formula; space group; functional; formation energy per atom [eV/atom]
GeSbZr; P4/nmm, no. 129; vdW-DF-cx; -0.7